DFT results

| Formula | System | Functional | Remark | Site-minimum formation energy, charge +1 [eV] | Formation energy E_f at the most favorable site for charge -1, with the -1 state restricted to the hydride [eV] |
|---|---|---|---|---|---|
| hydrogen interstitial in low-density a-InGaZnO4 with a density of 4.75 g cm⁻³ | 168-atom sample no. 1, Fermi level at the conduction band minimum, against ½H2 | DFT-r2SCAN | a learned potential made the glass; not checked against measurements | -0.84 | 0.31 |